Simulation summary

| Compound | Space group | Case | Functional | Result |
|---|---|---|---|---|
| orthorhombic GaAlAsBi | I2_12_12_1 | +2% biaxial (001) strain at constant perpendicular cell length | MACE-MPA-0 (machine-learned potential) | strain energy per atom 7.213 meV per atom; average in-plane stress (tensile positive) 1.957 GPa |
| monoclinic La2Ir2Ga3Sb3 | Cm | (001) plane strained biaxially by +1% | DFT-PBE | cell volume per atom 23.5 Å³ per atom |
| RbAgBr2 | P-3m1 | - | DFT-PBEsol | calculated band-gap energy 2.06 eV |
| ScAlO3 | C2/m | +1.5% biaxial strain in the (001) plane | DFT-PBEsol | electron effective mass m* 1.43 m0 |